Computed values

When monoclinic Sn<sub>2</sub>Cd<sub>2</sub>As<sub>3</sub>P (C2) is calculated with LDA (remark: doubtful: it includes the strain energy of another functional's geometry), the energy of mixing from CdSnP2 and CdSnAs2 in the I-42d structure is 1.575 meV/atom.
When Cd2Sn2AsP3 (C2) is calculated with r2SCAN+D3(BJ) (remark: doubtful: it includes the strain energy of another functional's geometry), the energy of mixing from CdSnP2 and CdSnAs2 in the I-42d structure is 2.159 meV/atom.